Computed values

A Ga atom (bonded to 4 O; 3.45 Å from the defect) at interstitial H (charge -1; as H on metal; nearest metals In at 1.7 Å, Ga at 2.7 Å, Zn at 3.0 Å, Zn at 3.3 Å and Ga at 3.5 Å) in amorphous InGaZnO4 of low density (5.24 g/cm³) was studied in r²SCAN (remark: such values missed their lab check; a learned potential made the glass; usually not the lowest form at this charge), where its ⁷¹Ga quadrupolar coupling constant C_Q equals 16.7 MHz and its EFG asymmetry parameter η equals 0.86.